LAK ΔSCF on r²SCAN geometries gives a Zn atom (with a share of the trapped electrons; neighbours O at 1.94, 2.14 and 2.19 Å; nearest metal In at 2.58 Å; 3.68 Å from the defect) at interstitial H (charge -1; as a hydroxyl; nearest metals Ga at 2.5 Å, Ga at 2.5 Å, Zn at 2.6 Å, Zn at 3.0 Å and In at 3.3 Å) in am-InGaZnO4 (remark: not checked against measurements; a learned potential made the glass; it may ionize in a larger cell; metals trap two of the electrons, and in HSE06 such forms are almost never as stable as charge +1; includes a lasting rearrangement of the glass; without the cell's charged background, about 0.2 eV higher per unit of positive charge) an E_B(Zn 2p) − ⟨E_B(Zn 2p, defect-free film)⟩ of -0.48 eV. HSE06 (partly with r²SCAN force constants) + T-matrix and Boltzmann transport gives Li on Ga's site in zinc-blende GaAs (space group F-43m) (charge -2, no free-carrier scattering, 1e20 defects/cm³) (remark: the same calculation in r2SCAN missed its lab check on dopants that give free carriers; the defect's scattering is probably a little low; the change in the bonds probably reaches beyond the atoms calculated; from a small supercell, whose images affect the defect strongly) a loss of lattice thermal conductivity (LTC) at room temperature of 45 % and a 1/κ_defective − 1/κ_pristine at room temperature of 18 m K/kW. a collision-limit estimate on CCSD(T)//PBE0-D3(BJ) gives the gas-phase reaction ZnMe(NMe2) → Zn(NMe2) + Me (remark: not checked against measurements) a common logarithm of an upper bound on the high-pressure-limit rate constant in s⁻¹ at 200 °C of -18.0, a common logarithm of an upper bound on the high-pressure-limit rate constant in s⁻¹ at 300 °C of -11.7 and a common logarithm of an upper bound on the high-pressure-limit rate constant in s⁻¹ at 400 °C of -7.2. r²SCAN+rVV10 predicts that atomic oxygen on the bare GaP(110) surface (coverage 0.80 per nm²) (remark: a bond of the surface opens) has a shortest bond from adsorbate O to surface Ga of 1.82 angstrom and a shortest bond from adsorbate O to surface P of 1.60 angstrom. harmonic transition-state theory on RPBE//rev-vdW-DF2 predicts that the dissociation of adsorbed Cu(P(CH3)3)(acac) into Cu(acac)* and P(CH3)3* on Cu(111) (acac: acetylacetonate) (remark: the reactant is unbound in this method, so this means little) has a log10 k_fwd (s⁻¹) at 200 °C of 5.4, a log10 k_fwd (s⁻¹) at 300 °C of 6.6 and a log10 k_fwd (s⁻¹) at 400 °C of 7.4. HSE06 predicts that Ru at an interstitial site in corundum (aluminium oxide) (net spin 0 μB at charge +2 and 1 μB at charge +1) (remark: such values missed their lab check) has a spectral width of the emission at T = 0 K (h⁺ capture, initial q = +1) of 0.83 eV. transition-state theory on r²SCAN+rVV10 predicts that the reaction O-H* + MoCl5 → O-MoCl4* + HCl at a full inhibitor layer of butyltrihydroxysilane (bound by Si(nBu)(OH)3 + H* → SiC4H11O2* + H2O; 2.8 per nm²), less one molecule per cell, on OH-terminated amorphous SiO2 (4.1 OH nm⁻²) (1.45 nm² cell, gas at 10 Pa) (remark: not checked against measurements; one patch of a glass that a learned potential made; the slab has a lower form; with estimated vibrations) has a log10 of the prefactor of the reaction from the adsorbed state in s⁻¹ at 400 °C of 13.2 and a decadic logarithm of the rate coefficient in s⁻¹ for reaction out of the adsorbed state at 400 °C of 3.5. r2SCAN predicts that wurtzite GaN:Sc with 41.7% cation substitution and Sc columns running along the c axis (stress-free, Ga28Sc20N48 cell, uniform polarization reversal through the layered hexagonal structure) has a P_sp (half the switching charge along c) of 110.6 μC cm⁻².